First-principles data

gaseous Rh(CO)(PH3), name: carbonyl(phosphine)rhodium by G0W0@ωB97X-D3(BJ)//ωB97X-D3(BJ) (remark: not checked against measurements) → EB of occupied level 1 (numbered from the HOMO, degenerate levels grouped) 7.0 eV, EB of occupied level 2 (numbered from the HOMO, degenerate levels grouped) 7.6 eV, EB of occupied level 3 (numbered from the HOMO, degenerate levels grouped) 8.2 eV, EB of occupied level 4 (numbered from the HOMO, degenerate levels grouped) 8.4 eV, EB of occupied level 5 (numbered from the HOMO, degenerate levels grouped) 8.7 eV, EB of occupied level 6 (numbered from the HOMO, degenerate levels grouped) 9.0 eV
ligand-exchange pathway from SnHCl + BH₃ to SnH₂ + BH₂Cl in the gas phase by PW6B95-D3(BJ)//ωB97X-D3(BJ) (remark: not checked against measurements) → 298 K reaction enthalpy 37.8 kJ mol⁻¹
amorphous Ga2O3, O atom (bonded to 3 Ga; 2.87 Å from the defect) at an O vacancy (charge +2; the missing O was bonded to 3 Ga; nearest metals Ga at 1.9 Å, Ga at 2.2 Å, Ga at 2.9 Å, Ga at 3.0 Å and Ga at 3.2 Å) by DFT (r2SCAN) (remark: not checked against measurements; a learned potential made the glass; includes a lasting rearrangement of the glass; without the cell's charged background, about 0.2 eV higher per unit of positive charge; with the core hole its sign may differ) → O 1s XPS binding energy shift (initial-state approximation) referenced to the mean of all O sites in the defect-free film 0.90 eV, O 1s binding energy shift in the initial-state approximation, relative to the same atom without the defect 0.35 eV
reaction Ni(iPr-dad)2* → Ni(CH3CH(CH3)NCHCHNC(CH3)CH3)(iPr-dad)* + H* on Al/Ni-terminated NiAl(110) precovered with 1.8 CH3CH(CH2)CH3 per nm², 1.64 nm² cell, iPr-dad: 1,4-diisopropyl-1,4-diazabutadiene by r²SCAN+rVV10//rev-vdW-DF2 (remark: the same calculation in rev-vdW-DF2 missed its lab check on clean surfaces' barriers) → intrinsic activation energy of the surface step, from the adsorbed reactant 0.85 eV, change in apparent activation energy relative to the clean surface, both measured from the gas phase 0.53 eV